| Formula | Symmetry | Functional | Result |
|---|---|---|---|
| C14 MoBe2 | P63/mmc | r2SCAN, from the Fermi surface | mean plasma frequency 3.75 eV |
| tetragonal Y2PtN2 (yttrium platinum nitride) | I4/mmm, No. 139 | r2SCAN+rVV10 | volume 14.9 Å³/atom |
| AgRhS2 | R3m | HSE06 | net moment 0.00 μB/atom |
| trigonal Sc-Co-Ga compound Sc2Co3Ga | P-3m1, No. 164 | r²SCAN | density 6.65 g/cm³; energy above competing phases 121 meV/atom; cohesive energy 4.47 eV/atom; states at Fermi level 0.43 per eV per atom |